DFT results

ordered ReAs1.5P2.5 (P1) by PET-OMat-S (machine-learned potential) -> bulk elastic modulus 123 GPa
Zn2Ni3CdMg2 (Immm) by HSE06 -> bulk elastic modulus 98 GPa
Sn2Ca (P-3m1) by optPBE-vdW -> bulk elastic modulus 36 GPa
antiperovskite InSc3N by PET-OMAD-S (machine-learned potential) -> bulk elastic modulus 108 GPa
Ni2Ir3La (P6/mmm) by PBEsol -> bulk elastic modulus 221 GPa
GaSc2N3 (Pmmm) by PBEsol -> bulk elastic modulus 211 GPa
Cu3Au2 (R-3m) by EAM (force field) -> bulk elastic modulus 131 GPa
Ru5V2W (Fmm2) by PET-OMAD-S (machine-learned potential) -> bulk elastic modulus 278 GPa
AlLa2Mg (Fm-3m) by LDA -> bulk elastic modulus 47 GPa
Sc3AsS2 (Immm) by PBEsol -> bulk elastic modulus 103 GPa
Hf4O (Pm-3m) by HSE06 -> bulk elastic modulus 145 GPa
ordered Ga0.5In0.5S0.5Se0.5 (R3m) by MACE-MPA-0 (machine-learned potential) (remark: doubtful: it relaxed to a cell whose proportions differ from the given one's by over 8%) -> bulk elastic modulus 28 GPa